Calculations on Te_{S} (next to 3 Hf) in HfTaS2Se2 in P3m1 (on 1 of 8 sublattice sites) with rVV10 yield a substitution energy of 1.72 eV. Calculations on Ge_{Si} (5-fold site) in strontium gold zinc silicide Sr2Au4ZnSi3 in C222 (on 1 of 9 sublattice sites) with SevenNet-l3i5 (machine-learned potential) yield a substitution energy of -0.02 eV.